Calculated properties

formula & case & method & remark & C_Q(¹⁷O) [MHz] \\
\hline
amorphous Ga-Zn oxide (Ga:Zn = 1:5) & O atom (bonded to 1 Ga and 3 Zn at 1.92 to 2.13 Å), defect-free, quenched sample 5 & r2SCAN with semicore states & such values missed their lab check; a learned potential made the glass; the sign means little, as η is near 1 & -3.90 \\